DFT results

formula	system	functional	remark	result
amorphous SiO2 with 4.1 OH per nm²	reaction [C4H12NSi]* + Mo(C6H6)2 → [C4H12NSi]Mo(C6H6)* + C6H6 at a full inhibitor layer of bis(dimethylamino)dimethylsilane (bound by SiMe2(NMe2)2 + H* → SiC4H12N* + C2H7N; 2.1 per nm²), 1.45 nm² cell	ωB97M-V//r²SCAN+rVV10	not checked against measurements; a structure isn't fully relaxed; from a constrained structure, not a true saddle; one patch of a glass that a learned potential made; the slab has a lower form	transition-state energy relative to the separated reactants 0.96 eV
bare Ru(0001)	reaction Ru(cymene)(chd) → Ru(cymene)* + chd* (Ru(cymene)(chd) = (1,3-cyclohexadiene)(p-cymene)ruthenium) at a full inhibitor layer of bis(dimethylamino)dimethylsilane (bound by SiMe2(NMe2)2 → SiC6H17N2* + ½ H2; 1.9 per nm²), 1.57 nm² cell	r²SCAN+rVV10	not checked against measurements; the inhibitors move aside, over an unknown barrier; the top may be a constrained point on the way into the layer	transition-state energy relative to the separated reactants 3.65 eV; change in transition-state energy on inhibition, inhibited minus uninhibited, most favourable site on each surface 6.46 eV
OH-terminated amorphous HfO2 (6.7 OH nm⁻²)	reaction MoO2Cl2 → MoO2Cl* + Cl* at a full inhibitor layer of (dimethylamino)trimethylsilane (bound by SiMe3(NMe2) + H* → SiC3H9* + C2H7N; 2.5 per nm²), less one molecule per cell,, 1.19 nm² periodic slab model	optB88-vdW//r²SCAN+rVV10	not checked against measurements; from a constrained structure, not a true saddle; one patch of a glass that a learned potential made	transition-state energy relative to the separated reactants -1.57 eV; change in transition-state energy on inhibition, inhibited minus uninhibited, most favourable site on each surface -0.05 eV
amorphous Al2O3 with 7.2 OH per nm²	reaction [C4H7O2]* + MoO2Cl2 → Cl* + [C4H7O2]MoO2Cl* at a full inhibitor layer of butanoic acid (bound by nPrCOOH + OH* → C4H7O2* + H2O; 4.5 per nm²), 1.11 nm² cell	rev-vdW-DF2//r²SCAN+rVV10	not checked against measurements; an unconfirmed saddle; one patch of a glass that a learned potential made; the slab has a lower form	transition-state energy relative to the separated reactants 0.94 eV; ETS − EIS, with the adsorbed state as initial state (IS) 1.34 eV
clean (110) surface of tungsten	reaction [CH3O3S]* + MoCl5 → Cl* + [CH3O3S]MoCl4* at a full inhibitor layer of methanesulfonic acid (bound by MeSO3H → CH3SO3* + ½ H2; 6.1 per nm²), less one molecule per cell,, 1.48 nm² periodic slab model	optB88-vdW//r²SCAN+rVV10	not checked against measurements; the reference layer relaxed to a lower form	transition-state energy relative to the separated reactants 0.02 eV; ETS − EIS, with the adsorbed state as initial state (IS) 2.16 eV; reaction energy with the products still adsorbed, referenced to the separated reactants -0.46 eV
amorphous Si3N4 with 4.3 NH2 and 4.3 NH per nm², carrying the product of Mo(PhEt)2 → Mo(PhEt)* + PhEt	reaction Mo(PhEt)* + H2 → MoH(PhEt·H)*, 1.16 nm² periodic slab model	rev-vdW-DF2//r²SCAN+rVV10	not checked against measurements; a higher saddle may lie on the way; a lower path may exist; its edge-sharing tetrahedra may be unusually reactive; one patch of a glass that a learned potential made; other bonds change too; the precursor's own reaction is doubtful; the reference surface relaxed to a lower form; the slab has a lower form	transition-state energy relative to the separated reactants 1.70 eV; largest Ea from a path minimum 2.06 eV
bare TiN(100)	reaction Mo(MeCp)(CO)2(NO) → O* + C8H7MoNO2* (Mo(MeCp)(CO)2(NO) = dicarbonyl(methylcyclopentadienyl)(nitrosyl)molybdenum) at a full inhibitor layer of bis(dimethylamino)dimethylsilane (bound by SiMe2(NMe2)2 → SiC4H12N* + C2H6N*; 1.1 per nm²), less one molecule per cell,, 1.78 nm² cell	rev-vdW-DF2//r²SCAN+rVV10	not checked against measurements; an unconfirmed saddle; its electronic state is in doubt	transition-state energy relative to the separated reactants -1.81 eV; ETS − EIS, with the adsorbed state as initial state (IS) 0.59 eV; change in transition-state energy on inhibition, inhibited minus uninhibited, most favourable site on each surface -0.06 eV